Formula  System  Theory  Remark  Result
a-InGaZnO4 obtained at a quenching rate of 270 K ps⁻¹  metal atom (of those within 4 Å) whose 1s level changes most at an O vacancy (charge +2)  HSE06 ΔSCF on r²SCAN geometries  not checked against measurements; a learned potential made the glass; some sites aren't minima in HSE06; some sites include a lasting rearrangement of the glass  In 3d ΔBE spread (1σ over the 13 selected sites that are In) 0.28 eV
amorphous In-Ga-Zn oxide (In:Ga:Zn = 3:1:2)  nearest metal to an H on metal at interstitial H (charge -1)  r²SCAN ΔSCF  not checked against measurements; a learned potential made the glass; some sites include a lasting rearrangement of the glass; most sites probably have a lower form  In 3d ΔBE spread (1σ over the 8 selected sites that are In) 0.21 eV
amorphous InGaZnO_x (In/Ga/Zn molar ratio 3/2/1)  metal with a share of the trapped electrons at interstitial H (charge -1; with two electrons trapped on metals)  HSE06 ΔSCF on r²SCAN geometries  not checked against measurements; a learned potential made the glass; some sites may ionize in a larger cell; most sites include a lasting rearrangement of the glass; most sites are probably less stable than at charge +1  In 3d ΔBE spread (1σ over the 15 selected sites that are In) 0.27 eV
In2O3 with an amorphous structure  metal atom (of those within 4 Å) whose 1s level changes most at interstitial H (charge +1)  LAK ΔSCF on r²SCAN geometries  not checked against measurements; a learned potential made the glass; some sites aren't minima in HSE06; some sites include a lasting rearrangement of the glass  In 3d ΔBE spread (1σ over the 16 selected sites that are In) 0.27 eV